Computed values

crystal	space group	theory	result
C17H19ClN2S	Pc	r2SCAN+rVV10	electron mass 11° off the a-axis 2.8 mₑ; effective electron mass at 11° to the ab-plane normal 3.7 mₑ
C17H16O2	P21	r2SCAN+rVV10	electron m* (∥ a) 5.1 mₑ; me* along b 36 mₑ
Tl2CuI3	Pnnm	r2SCAN+rVV10	electron effective mass along c 0.25 mₑ; electron m* (∥ a) 0.27 mₑ; me* along b 0.30 mₑ
alpha-PbNi(SeO3)2	-	r2SCAN+U	electron effective mass along c 1.2 mₑ; me* along b 1.5 mₑ; electron m* (∥ a) 14 mₑ